When Ti5SiN8 (I-4) (+1% uniaxial strain parallel to [100]) is calculated with GFN1-xTB (tight binding), the cell volume per atom is 11 Å³/atom.

We ran PET-OMat-S (machine-learned potential) on olivine LiFeAsO4 (Pnma) (remark: not the ground state; without LO-TO splitting) and found that its highest Γ-point phonon frequency is 841 cm-1.